Calculated properties

At the r2SCAN level, Tl2Sb2SeS3(100) (No. 2) shows an ionization energy of 5.3 eV. According to r2SCAN, Cu2RuO4 (No. 2) has a maximum on-site magnetic moment of 1.06 Bohr magnetons, a saturation magnetisation μ_0M_s of 0.00 T and a spin polarization ratio at the Fermi energy (absolute value) of 0.00 %. At the HSE06 level, CsCe(BO3)(CO3) (No. 9) shows a calculated E_g^dir of 3.06 eV. According to r2SCAN, Zn3GaN3 (No. 29) has a calculated VBM–CBM gap of 0.1 eV. At the r2SCAN+U level, MgTiO2 (C2) shows a calculated VBM–CBM gap of 1.2 eV. According to r2SCAN, KGd4H3Br8 (Pm) has an atomic volume of 29 Å³/atom. According to r2SCAN, shandite Ni3Pb2S2 has a bulk elastic modulus of 69 GPa. According to r2SCAN, Fe8Ge2Si9 (No. 116) has a calculated E_g^dir of 0.28 eV and a calculated band gap with SOC of 0.24 eV. According to r2SCAN, the (11-2) surface of V3O7 (C2/c) (remark: may be polar) has an E_surf of 0.6 J/m^2. According to r2SCAN+rVV10, TiRuTeO7 (No. 186) has a ΔE_f of -1.5 eV/atom. At the r2SCAN level, ThScPt2(110) (No. 225) shows a work function Φ of 3.0 eV. According to r2SCAN, Hf2TiN2 (No. 12) has a calculated density of 11.04 g/cm3, an energy above the lowest-energy combination of other phases of 28 meV/atom, a cohesive energy (E_coh) of 7.01 eV/atom and a D(E_F) of 0.37 per eV per atom.